Compound & Space group & Case & Method & Remark & Result \\
\hline
a-HfO2 (6.7 OH/nm²) & - & reaction [C6H5S]* + HfCl4 → Cl* + [C6H5S]HfCl3 at a full inhibitor layer of benzenethiol (bound by PhSH + OH* → C6H5S* + H2O; 4.2 per nm²), less one molecule per cell,, cell footprint 1.19 nm² & ωB97M-V//r²SCAN+rVV10 & not checked against measurements; from a constrained structure, not a true saddle; one patch of a glass that a learned potential made; the products lie above the transition state & transition-state level, with the zero of energy at the separated reactants -0.79 eV \\
t-HfO2 (space group P42/nmc) with 6.25% Sn on cation sites and 1.56% uncompensated V_O per O site & - & cell and ions relaxed to zero stress, single Hf30Sn2O63 SQS cell & r²SCAN+rVV10 & this method missed its lab check; the tetragonal cell is distorted, and is tetragonal only on average & relative energy (polar Pca2_1 phase = 0) 50.8 meV per formula unit \\
bare W(110) & - & C atom (in C5H5; bonded to H and 2 C, and to W of the surface; C-C 1.47 to 1.48 Å, C-surface W 2.37 Å; one of 2 alike) of the adsorbed product of the step RuCp2 → Ru(C5H5)* + C5H5*, coverage 0.88 per nm² & r²SCAN ΔSCF on r²SCAN+rVV10 geometries & its lab check passed, but had no case like this; the product may have lower forms & EB(C 1s) (EF = 0, calibrated to one experimental line) 284.17 eV \\
gas-phase reaction SnF4(OMe2) → SnF4 + Me2O & - & - & CCSD(T)//PBE0-D3(BJ) & not checked against measurements & bond dissociation energy at 298 K (as an enthalpy) 89.3 kJ/mol \\
SiHBr3* dissociation into SiBr3* and H* on the Si-terminated C49-TiSi2(021) surface (a < c < b) & - & - & optB88-vdW//rev-vdW-DF2 & the same calculation in rev-vdW-DF2 missed its lab check & activation energy from the adsorbed reactant 0.18 eV; ETS relative to the gas-phase reactant -0.36 eV \\
amorphous SiO2 with a surface OH density of 4.1 nm⁻² & - & band of the Si-O stretch of OH bonded to Si (mixed with the motion of the slab's own bonds; the higher in wavenumber of 2 such; 2 modes per cell) at the reacting site after the step O-H* + SiMe3(NMe2) → O-SiMe2(NMe2)* + CH4, cell covering 1.5 square nanometres & DFT-PBEsol & not checked against measurements; one small patch, and a learned potential made the glass; the product may have lower forms; rough, from few k-points & infrared band strength per cell, summed over the two in-plane axes 290 km/mol \\
Al & Fm-3m & (111)[11-2] shear at a constant hydrostatic pressure of 4 GPa, other stress components relaxed, stress and strain relative to the hydrostatic state & DFT-r2SCAN & past the first instability in r2SCAN & relative change in shear-plane spacing at 17.5% shear strain 2.2 %; relative change in shear-plane spacing at 21% shear strain 3.0 %; relative change in shear-plane spacing at 24.5% shear strain 3.6 % \\
amorphous InGaZnO_x (In/Ga/Zn molar ratio 2/1/1) & - & O atom (bonded to 2 In, 1 Ga and 1 Zn; 3.39 Å from the defect) at interstitial H (charge +1; as a hydroxyl; nearest metals Zn at 2.5 Å, In at 2.5 Å, In at 2.6 Å, Ga at 2.7 Å and In at 3.1 Å) & DFT-r2SCAN & not checked against measurements; a learned potential made the glass; without the cell's charged background, about 0.2 eV higher per unit of positive charge; with the core hole its sign may differ & initial-state oxygen 1s core-electron binding energy minus its mean value in the film without defects 0.26 eV; ΔEB(O 1s, initial state) with respect to the same site in the defect-free cell 0.05 eV \\